Calculated properties

When F trapped at a vacancy of B in ZrB2 in P6/mmm (F next to 3 Zr and 4 B) is calculated with DFT-r2SCAN, the Bader charge of F is -0.84 e and the Bader volume of F is 7.9 Å³.

When a free-standing (011) film of 8 cation layers cut from polar orthorhombic (Pca21) ZrO2 (polar axis c, with 1 × (O added as a peroxide) on each face per 38 Å² cell, faces named by its polarization as cut) is calculated with r2SCAN on r2SCAN+rVV10 geometries (remark: not checked against measurements; the film left that phase as it relaxed, and what it became depends on the search; the bare film is only metastable), the energy change from the bare film (per O added as a peroxide, taking up O2, negative if favorable) is -0.734 eV.

We ran r2SCAN+rVV10 on the reaction Si-OH + HBr → Si-Br + H2O of one molecule with one Si-OH bond in amorphous SiO2 with one OH group to six Si (modelled as Si36O75H6) (at one 1.61 Å bond picked for a low transition state, with the attacked Si bonded to 4 O, and the leaving O to 1 H and 1 Si at an angle of 125° to the bond) (remark: the glass is a bond-switching model) and found that its zero-point correction to the energy of the molecule beside the bond before it reacts (relative to the free gas and the empty glass) is 0.05 eV and its zero-point correction to the reaction energy (from the free gas and the empty glass, with the by-product removed to the gas) is 0.06 eV.

When an O atom (of a hydroxyl; neighbours Zn at 2.00 Å (which has 5 O), Zn at 2.03 Å (4 O), Zn at 2.04 Å (3 O); H at 0.996 Å; 1.0 Å from the defect) at interstitial H (charge -1; as a hydroxyl; nearest metals Zn at 2.2 Å, Ga at 2.5 Å, Zn at 2.5 Å, Zn at 2.7 Å and Ga at 3.0 Å) in a-Ga-Zn-O (cation ratio Ga:Zn = 1:1) is calculated with LAK ΔSCF on r2SCAN geometries (remark: a learned potential made the glass; metals trap two of the electrons; without the cell's charged background, about 0.2 eV higher per unit of positive charge), the core-level O 1s binding-energy shift (relative to its element's mean in the defect-free film) is 0.09 eV.

When the sublimation 1/2 Li2(C10H18N3)2(s) → LiC10H18N3(g) (C10H18N3 has SMILES CN(C)Cc1ccc(CN(C)C)[n-]1) (crystal of discrete molecules packed in P21/c, 4 f.u. in the primitive cell) is calculated with r2SCAN+rVV10//rev-vdW-DF2 (remark: the same calculation in rev-vdW-DF2 missed its lab check on differences between like compounds), the static sublimation energy (no vibrations) is 203.2 kJ/mol and the sublimation enthalpy at 298 K (estimated as the static energy minus 2RT) is 198.2 kJ/mol.

We ran DFT-r2SCAN on an In atom (bonded to 5 O; to 6 O without the defect; 2.42 Å from the defect) at an O vacancy (charge +2; the missing O was bonded to 2 In and 2 Zn; nearest metals Zn at 2.3 Å, Zn at 2.4 Å, In at 2.4 Å, In at 2.7 Å and Zn at 2.9 Å) in a-In-Zn-O (cation ratio In:Zn = 1:5) (remark: such values missed their lab check, which had only other elements; a learned potential made the glass) and found that its quadrupole coupling C_Q of ¹¹⁵In is 176 MHz and its field-gradient asymmetry η is 0.46.

When an O atom (bonded to 4 In; 3.58 Å from the defect) at interstitial H (charge -1; as H on metal; nearest metals In at 1.8 Å, In at 2.0 Å, Ga at 3.2 Å, Zn at 3.3 Å and Ga at 3.5 Å) in amorphous In-Ga-Zn oxide (In:Ga:Zn = 3:1:1) is calculated with DFT-r2SCAN (remark: not checked against measurements; a learned potential made the glass; usually not the lowest form at this charge; without the cell's charged background, about 0.2 eV higher per unit of positive charge; with the core hole its sign may differ), the initial-state O 1s binding-energy shift (relative to its element's mean in the defect-free film) is 0.08 eV and the initial-state O 1s binding-energy shift (relative to the same atom without the defect) is -0.03 eV.

We ran PBEsol ΔSCF on r2SCAN+rVV10 geometries on a surface In atom (bonded to 2 P, and to F and Cl of the adsorbate; 0.7 Å below the adsorbate-free surface's top heavy atom) beside reacted ClF3 (split into Cl (on In and P), 2 × F (on In) and F (on P)) on bare InP(110) (coverage 0.68 per nm²) (remark: its lab check passed, but had no case like this; other products may be lower) and found that its core-level In 3d5/2 binding-energy shift (relative to the substrate's own line) is 0.59 eV.